formula  case  theory  remark  result
Se_N at an interfacial N dangling bond with three Ga back-bonds in Si3N4 on the polar faces of GaN  1.1 Å inside GaN from interface 2, Si3N4/GaN on the (000-1) N face  r²SCAN  one site in one model; not checked against measurements  passivation reaction energy (negative if exothermic) exchanging atoms with trigonal Se and N2 molecules (Fermi level at mid-gap of GaN) -0.98 eV
Se-substituted N dangling bond with two Si back-bonds near the Si3N4/polar Al0.25Ga0.75N interfaces  3.3 Å into amorphous Si3N4 from interface 1 (metal-polar Al0.25Ga0.75N(0001)/Si3N4)  HISS  one site in one model; the defect moves or rebonds away from this site; not checked against measurements  passivation reaction energy (negative if exothermic) exchanging atoms with trigonal Se and N2 molecules (Fermi level at mid-gap of Al0.25Ga0.75N) 0.87 eV